Calculated properties

PdMg3(11-20) surface [P63/mmc, No. 194], 4.6 Å film | DFT-LDA (remark: doubtful: it includes the strain energy of another functional's geometry) | surface energy per unit area: 0.9 J/m2
SnZrS2Te2 [P3m1, No. 156], Ga_{Sn} (next to 6 S), 1 in 8 | rVV10 | DOS near EF (about ±0.4 eV): 0.407 states/eV per atom
Al4CuRuW2 [Pmm2, No. 25], neutral V_{Al} (next to 6 Al, 2 Ru and 4 W), 32-atom cell, from the pure elements | DFT (PBEsol) | formation energy: 2.5 eV
NiFe4, (10-11) slab, about 8 Å thick ({733} on the underlying cubic axes) | r2SCAN meta-GGA | vacuum work function: 4.2 eV